DFT results

[r2SCAN on r2SCAN+rVV10 geometries] p(2×2) asymmetric-dimer reconstruction of clean Si(100), surface Si atom (bonded to 3 Si, and to O of the adsorbate; 0.4 Å below the adsorbate-free surface's top heavy atom) beside reacted AlMe2(OiPr) (split into C4H10AlO (on Si) and CH3 (on Si)), adsorption density 0.85 nm⁻² (remark: other products may be lower): atoms-in-molecules (AIM) charge on Si in the ground state = 0.34 e, Si Bader charge (core-hole state, incl. hole charge) = -0.44 e
[r2SCAN on r2SCAN+rVV10 geometries] Mo(110), with half a layer of O in threefold hollows (2×1), O atom (in O4Ru; bonded to Ru, and to 2 Mo of the surface) of reacted RuO4 (split into O3Ru (on Mo) and O (on Mo)), coverage 0.89 per nm² (remark: other products may be lower): atoms-in-molecules (AIM) charge on O in the ground state = -0.98 e, O Bader charge (core-hole state, incl. hole charge) = -0.71 e, core-hole-induced increase in the adsorbate's Bader electron count (overestimates CT) = 0.78